monoclinic Sn3SbSe6 (P2_1/m); DFT-HSE06; calculated band gap Eg 0.00 eV